Computed values

We ran DFT (r2SCAN) on FeRh (iron rhodium) (space group No. 166) and found that its ΔEf is -0.1 eV atom⁻¹.

When C16H32CoN6O14 (space group No. 2) is calculated with r²SCAN+rVV10 shifted to the HSE06 gap, the principal refractive index at 589 nm (24° from a) is 1.49, the refractive index (589 nm, 38° from c) is 1.72 and the refractive index (589 nm, 53° from c) is 1.74.